First-principles data

Compound & Space group & Case & Functional & Result \\
\hline
tetragonal BaCaTi$_2$O$_6$ & P4/mmm, tetragonal & shear strain of +5.4% between the [110] and [001] directions & rigid-ion Morse (force field) & energy relative to the unstrained cell 13.17 meV/atom; shear stress 6.460 GPa \\
triclinic Si$_3$GeN$_4$SeO & P1, triclinic & under biaxial strain of +0.75% in the (100) plane & CHGNet 0.3.0+D3(BJ) (machine-learned potential) & energy relative to the unstrained cell 0.793 meV/atom; mean in-plane stress, positive in tension 1.373 GPa \\
ZrNbTi2O8 & C222 & +1.6% biaxial strain in the (010) plane & MACE-MPA-0 (machine-learned potential) & energy relative to the unstrained cell 4.166 meV/atom; mean in-plane stress, positive in tension 3.114 GPa \\
rhombohedral MoCo & R$\bar{3}$m, rhombohedral & under biaxial strain of -1.5% in the (0001) plane & EAM (force field) & energy relative to the unstrained cell 5.013 meV/atom; mean in-plane stress, positive in tension -3.990 GPa \\
trigonal Cu$_4$In$_3$GaO$_8$ & P$\bar{3}$m1, trigonal & under biaxial strain of +0.75% in the (0001) plane & DFT (PBEsol) & energy relative to the unstrained cell 0.692 meV/atom; mean in-plane stress, positive in tension 1.417 GPa \\
orthorhombic AgCuAu$_2$Sn$_2$ & Immm, orthorhombic & -0.75% uniaxial deformation along [001] & PET-OMat-S (machine-learned potential) & energy relative to the unstrained cell 0.248 meV/atom; uniaxial stress, positive in tension -0.534 GPa \\
orthorhombic SnGeSi$_2$O$_8$ & Cmmm, orthorhombic & under biaxial strain of +0.8% in the (001) plane & MACE-MPA-0 (machine-learned potential) & energy relative to the unstrained cell 1.446 meV/atom; mean in-plane stress, positive in tension 2.976 GPa \\
rhombohedral BaSrTi$_2$O$_6$ (BST 50/50) & R3m, rhombohedral & under biaxial strain of -1% in the (0001) plane & PET-OMat-S+D3(BJ) (machine-learned potential) & energy relative to the unstrained cell 2.621 meV/atom; mean in-plane stress, positive in tension -3.434 GPa \\